{"compound": "HfZrO2Se2", "space_group": "Pmm2", "system": "point defect H_i×, 24-atom cell, chemical potentials of the pure elements", "method": "rSCAN", "remark": "doubtful: it includes the strain energy of another functional's geometry", "defect formation energy [eV]": -0.03}
{"compound": "MnAl5", "space_group": "P21/m", "system": "neutral Al interstitial, 36-atom cell, Al-rich", "method": "PBEsol", "remark": "doubtful: the cells may be in different spin or electronic states, so their differences needn't come from the stated change", "defect formation energy [eV]": 1.26}